Computed values

Al7ZnAg8O16 (space group R-3m) by r2SCAN meta-GGA -> ΔHf -2.0 eV per atom
BiICl4 (space group C2/c) by r2SCAN+D4 -> ΔHf -0.8 eV per atom